harmonic transition-state theory on RPBE//rev-vdW-DF2 run on the reaction MoOCl3* + Si* → MoOCl2* + SiCl* on Mo(110) finished: log10 of the forward rate constant in s⁻¹ (200 °C, per site at unit coverages) = 1.5, log10 of the forward rate constant in s⁻¹ (300 °C, per site at unit coverages) = 3.5, log10 of the forward rate constant in s⁻¹ (400 °C, per site at unit coverages) = 4.9, log10 of the backward rate constant in s⁻¹ (300 °C, per site at unit coverages) = 2.2
HSE run on N on O's site in amorphous In-Zn oxide (In:Zn = 1:2), at an O site originally bonded to Zn at 1.96 Å, In at 2.22 Å, In at 2.23 Å, In at 2.26 Å (remark: a learned potential made the glass; not checked against measurements, and a related check on crystals missed; one site in one model) finished: transition level above valence band (+1/-1) = 1.11 eV
ωB97M-V/C-PCM//B3LYP-D4 with no outer waters and a literature proton hydration energy run on aqueous equilibrium [Ce(H2O)9]⁴⁺ ⇌ [Ce(OH)(H2O)7]³⁺ + H2O + H⁺ (remark: the same calculation in ωB97M-V/SMD missed its lab check) finished: pKa at 25 °C = -21.1
r²SCAN+rVV10 run on amorphous Al2O3 with 7.2 OH per nm², Mo(CO)6 adsorbed on a full inhibitor layer of butyl(dimethylamino)dimethylsilane (bound by SiMe2(nBu)(NMe2) + H* → SiC6H15* + C2H7N; 2.7 per nm²), less one molecule per cell,, 1.11 nm² cell (remark: one patch of a glass that a learned potential made; the reference layer relaxed to a lower form; the slab has a lower form) finished: shortest distance from the molecule's O to the surface's H = 2.54 Å, height of the precursor's Mo above the undisturbed layer's top heavy atom = 1.9 Å, net Bader charge of the adsorbed molecule = -0.03 e